V_O in a-InGaZnO4 (cooling rate 3 K/ps), 168-atom supercell, sample 3; HSE06 + transition-state theory with r2SCAN prefactors (remark: a learned potential made the glass; not checked against measurements); log10(D [cm²/s]) (q = +2, T = 100 °C): -18.9; log10(D [cm²/s]) (q = +2, T = 200 °C): -15.1; log10(D [cm²/s]) (q = +2, T = 300 °C): -12.7; log10(D [cm²/s]) (q = +2, T = 400 °C): -11.0
oxygen vacancy in amorphous indium–zinc oxide (In:Zn atomic ratio 5:1), 174-atom supercell, sample 1; HISS + transition-state theory with r2SCAN prefactors (remark: a learned potential made the glass; not checked against measurements); log10(D [cm²/s]) (q = +2, T = 100 °C): -17.0; log10(D [cm²/s]) (q = +2, T = 200 °C): -13.8; log10(D [cm²/s]) (q = +2, T = 300 °C): -11.6; log10(D [cm²/s]) (q = +2, T = 400 °C): -10.2
H interstitial in an amorphous Ga-Zn mixed oxide (Ga:Zn = 1:1 by moles of metal), 162-atom supercell, sample 3; DD-PBE0 + transition-state theory with r2SCAN prefactors (remark: a learned potential made the glass; the activation energy is too high, to judge by measurements; the highest saddle's energy is only estimated); log D (base 10, D in cm²/s) at 100 °C with EF pinned at the CBM and trapping in the -1 charge state: -33.1; log D (base 10, D in cm²/s) at 200 °C with EF pinned at the CBM and trapping in the -1 charge state: -26.2; log D (base 10, D in cm²/s) at 300 °C with EF pinned at the CBM and trapping in the -1 charge state: -21.7; log D (base 10, D in cm²/s) at 400 °C with EF pinned at the CBM and trapping in the -1 charge state: -18.5
interstitial H in amorphous In-Zn oxide (In:Zn = 1:5), 150-atom sample no. 1; DD-PBE0 + transition-state theory with r2SCAN prefactors (remark: a learned potential made the glass; the activation energy is too high, to judge by measurements); log10(D [cm²/s]) (q = +1, T = 100 °C): -18.0; log10(D [cm²/s]) (q = +1, T = 200 °C): -14.3; log10(D [cm²/s]) (q = +1, T = 300 °C): -12.0; log10(D [cm²/s]) (q = +1, T = 400 °C): -10.3
an O vacancy in amorphous In-Ga oxide (In:Ga = 1:1), 180-atom sample no. 5; HSE06 + transition-state theory with r2SCAN prefactors (remark: a learned potential made the glass; not checked against measurements); log10(D [cm²/s]) (q = +2, T = 100 °C): -14.5; log10(D [cm²/s]) (q = +2, T = 200 °C): -11.9; log10(D [cm²/s]) (q = +2, T = 300 °C): -10.1; log10(D [cm²/s]) (q = +2, T = 400 °C): -8.9
an O vacancy in amorphous In-Ga-Zn oxide (In:Ga:Zn = 1:2:1), 171-atom sample no. 1; HSE06 + transition-state theory with r2SCAN prefactors (remark: a learned potential made the glass; not checked against measurements); log D (base 10, D in cm²/s) at 100 °C with EF pinned at the CBM and trapping in the 0 charge state: -22.0; log D (base 10, D in cm²/s) at 200 °C with EF pinned at the CBM and trapping in the 0 charge state: -17.4; log D (base 10, D in cm²/s) at 300 °C with EF pinned at the CBM and trapping in the 0 charge state: -14.4; log D (base 10, D in cm²/s) at 400 °C with EF pinned at the CBM and trapping in the 0 charge state: -12.4
oxygen vacancy in amorphous indium–gallium oxide (In:Ga atomic ratio 3:1), 180-atom supercell, sample 8; r2SCAN + transition-state theory (remark: a learned potential made the glass; not checked against measurements; corrected for the glass's own relaxation); log10(D [cm²/s]) (q = +2, T = 100 °C): -18.5; log10(D [cm²/s]) (q = +2, T = 200 °C): -14.7; log10(D [cm²/s]) (q = +2, T = 300 °C): -12.2; log10(D [cm²/s]) (q = +2, T = 400 °C): -10.4
interstitial H in a non-crystalline In-Ga-Zn mixed oxide (In:Ga:Zn = 10:1:1 by moles of metal), 177-atom supercell, sample 2; r2SCAN + transition-state theory (remark: a learned potential made the glass; the activation energy is too high, to judge by measurements); log10(D [cm²/s]) (q = +1, T = 100 °C): -19.9; log10(D [cm²/s]) (q = +1, T = 200 °C): -15.8; log10(D [cm²/s]) (q = +1, T = 300 °C): -13.1; log10(D [cm²/s]) (q = +1, T = 400 °C): -11.2
oxygen vacancy in amorphous In–Ga–Zn–O (In:Ga:Zn = 5:1:6), 162-atom supercell, sample 6; r2SCAN + transition-state theory (remark: a learned potential made the glass; not checked against measurements); log D (base 10, D in cm²/s) at 100 °C with EF pinned at the CBM and trapping in the 0 charge state: -13.4; log D (base 10, D in cm²/s) at 200 °C with EF pinned at the CBM and trapping in the 0 charge state: -10.9; log D (base 10, D in cm²/s) at 300 °C with EF pinned at the CBM and trapping in the 0 charge state: -9.3; log D (base 10, D in cm²/s) at 400 °C with EF pinned at the CBM and trapping in the 0 charge state: -8.3
oxygen vacancy in amorphous In–Ga–Zn–O (In:Ga:Zn = 1:3:2), 168-atom supercell, sample 1; HSE06 (relaxed in HSE06) + transition-state theory with r2SCAN prefactors (remark: a learned potential made the glass; not checked against measurements; corrected for the glass's own relaxation); log10(D [cm²/s]) (q = +2, T = 100 °C): -23.8; log10(D [cm²/s]) (q = +2, T = 200 °C): -19.1; log10(D [cm²/s]) (q = +2, T = 300 °C): -16.0; log10(D [cm²/s]) (q = +2, T = 400 °C): -13.9
oxygen vacancy in amorphous In–Ga–Zn–O (In:Ga:Zn = 3:1:2), sample average; HSE06 (relaxed in HSE06) + transition-state theory with r2SCAN prefactors (remark: a learned potential made the glass; not checked against measurements); log D (base 10, D in cm²/s) at 100 °C with EF pinned at the CBM and trapping in the 0 charge state: -20.8; log D (base 10, D in cm²/s) at 200 °C with EF pinned at the CBM and trapping in the 0 charge state: -16.7; log D (base 10, D in cm²/s) at 300 °C with EF pinned at the CBM and trapping in the 0 charge state: -13.9; log D (base 10, D in cm²/s) at 400 °C with EF pinned at the CBM and trapping in the 0 charge state: -12.1